Simulation summary

1. amorphous form of Ga₂O₃, O atom (bonded to 3 Ga; 3.04 Å from the defect) at an O vacancy (charge +2; the missing O was bonded to 3 Ga; nearest metals Ga at 1.9 Å, Ga at 2.1 Å, Ga at 2.4 Å, Ga at 3.5 Å and Ga at 3.5 Å): HSE06 on r2SCAN geometries (remark: such values missed their lab check; a learned potential made the glass) quadrupole coupling C_Q of ¹⁷O 4.63 MHz
2. amorphous In-Zn-O with In:Zn = 5:1, O atom (bonded to 2 In and 2 Zn; 3.31 Å from the defect) at an O vacancy (charge +2; the missing O was bonded to 2 In and 1 Zn; nearest metals Zn at 2.3 Å, In at 2.3 Å, In at 2.5 Å, Zn at 3.0 Å and Zn at 3.1 Å): HSE06 on r2SCAN geometries (remark: such values missed their lab check; a learned potential made the glass) quadrupole coupling C_Q of ¹⁷O 2.66 MHz
3. amorphous multicomponent oxide with In, Ga and Zn cations in a mole ratio of 2:1:3, O atom (bonded to 2 In and 2 Zn; to 3 In and 1 Zn without the defect; 3.51 Å from the defect) at interstitial H (charge -1; as a hydroxyl; nearest metals Zn at 2.5 Å, Zn at 2.6 Å, In at 2.8 Å, Ga at 3.0 Å and In at 3.2 Å): LAK on r2SCAN geometries (remark: such values missed their lab check; a learned potential made the glass; it may ionize in a larger cell; metals trap two of the electrons, and in HSE06 such forms are almost never as stable as charge +1; includes a lasting rearrangement of the glass) quadrupole coupling C_Q of ¹⁷O -2.11 MHz
4. amorphous multicomponent oxide with In, Ga and Zn cations in a mole ratio of 5:1:3, O atom (bonded to 4 In; 3.99 Å from the defect) at an O vacancy holding one H (charge +1; as H on metal; the missing O was bonded to 3 In and 1 Zn; nearest metals Zn at 1.9 Å, In at 2.1 Å, In at 2.2 Å, In at 2.8 Å and Zn at 3.0 Å): r2SCAN meta-GGA (remark: such values missed their lab check; a learned potential made the glass) quadrupole coupling C_Q of ¹⁷O -2.54 MHz, field-gradient asymmetry η 0.77